| Formula | Case | Functional | Remark | Harmonic wavenumber of the guest with the glass held still (highest mode) [cm-1] | Harmonic wavenumber of the guest with the glass held still (2nd highest mode) [cm-1] |
|---|---|---|---|---|---|
| SiO$_{2}$ in a low-density amorphous state | one Xe atom, transition state at a single cell's bottleneck: centre to nearest atom of the empty glass 2.88 Å, ring composition 10 Si and 10 O, shortest guest–glass separation Xe···O 3.08 Å | r2SCAN+rVV10 | the glass is a bond-switching model; the top is approximate, as no saddle converged | 100 | 60 |